Calculated properties

- MgInAl (space group P4/nmm, no. 129), (100) surface plane, 10.8 Å thick: HSE calculated VBM–CBM gap 0.00 eV
- Ru2CoCuAl2 (space group P4/mmm): HISS calculated VBM–CBM gap 0.00 eV
- Ni3AlZn2Ga (space group C2/m, no. 12): BLYP calculated VBM–CBM gap 0.00 eV
- Al5As3PSb (space group Cm): HSE calculated VBM–CBM gap 1.46 eV
- HfSc2MnRu2 (space group I4/mmm, no. 139): r²SCAN calculated VBM–CBM gap 0.00 eV
- Cd8TeSe4S3 (space group Cm, no. 8): HSE12 calculated VBM–CBM gap 1.84 eV
- NbTe2, sheet: HSE calculated VBM–CBM gap 0.00 eV
- Li8O2BrCl3 (space group Amm2, no. 38): HSE calculated VBM–CBM gap 6.49 eV
- LiLuTe2 (space group P-3m1, no. 164), (11-20) surface plane, 8.4 Å thick: r²SCAN calculated VBM–CBM gap 2.11 eV
- MgPbSSe (space group P-6m2, no. 187): GW (G0W0 from PBEsol) calculated VBM–CBM gap 1.06 eV
- Ta6W5Mo (space group Immm, no. 71), (010) surface plane, 13.6 Å thick: HSE calculated VBM–CBM gap 0.00 eV
- IrCo2NiGa4 (space group R-3m), (10-10) surface, 3.6 Å film: GGA-PBEsol calculated VBM–CBM gap 0.00 eV
- Ga4BiSb3S8 (space group R-3m, no. 166): DFT-LDA calculated VBM–CBM gap 0.00 eV
- MoRu2Al (space group P4/mmm): DFT-LDA calculated VBM–CBM gap 0.00 eV
- Ba2PbF6 (space group Immm, no. 71), (001) surface plane, 19.2 Å thick: PBEsol+D3(BJ) calculated VBM–CBM gap 4.56 eV
- La3Cu2Zn (space group P4/mmm, no. 123), (110) surface plane, 10.3 Å thick: HISS calculated VBM–CBM gap 0.00 eV
- Ni2As (space group Fm-3m, no. 225): HSE calculated VBM–CBM gap 0.00 eV
- La3NTeSe (space group P21/m, no. 11), (010) surface plane, 6.3 Å thick: HSE calculated VBM–CBM gap 0.00 eV
- iridium monoboride (IrB) (space group P4/nmm, no. 129), (100) surface plane, 12.8 Å thick: r2SCAN+SOC calculated VBM–CBM gap 0.00 eV
- Mg2Cd3S4Se (space group Imm2, no. 44): HSE calculated VBM–CBM gap 2.61 eV
- Pd2Au6Al (space group C2/m, no. 12): HSE calculated VBM–CBM gap 0.00 eV
- Sr2CoCuP2 (space group P-6m2), (11-20) surface, 3.9 Å film: HSE12s calculated VBM–CBM gap 1.60 eV
- SrAg2GaGe (space group I4mm): r²SCAN calculated VBM–CBM gap 0.00 eV
- Sc2MnRh3 (space group Cmmm), (100) surface, 6.5 Å film: HSEsol calculated VBM–CBM gap 0.00 eV
- CaPdPtGe2 (space group P4/nmm, no. 129), (100) surface plane, 8.6 Å thick: HSE calculated VBM–CBM gap 0.00 eV
- SrIrBN (space group P4/nmm, no. 129): r2SCAN+SOC calculated VBM–CBM gap 0.00 eV
- MgSn2 (space group C2/m, no. 12), (100) surface plane, 9.5 Å thick: MS0 calculated VBM–CBM gap 0.00 eV
- Hf2InB2 (space group Cmmm, no. 65), (110) surface plane, 6.1 Å thick: GGA-PBEsol calculated VBM–CBM gap 0.00 eV
- SrMoO4 (space group I41/amd): MS0 calculated VBM–CBM gap 4.26 eV
- CrZrTaC3 (space group Imm2): HSE calculated VBM–CBM gap 0.00 eV
- HgAsP (space group P3m1, no. 156), (11-20) surface plane, 10.5 Å thick: DFT-LDA calculated VBM–CBM gap 0.00 eV
- AuIn3, (100) film, about 10 Å thick, with Cu for the outermost In: HISS+SOC calculated VBM–CBM gap 0.00 eV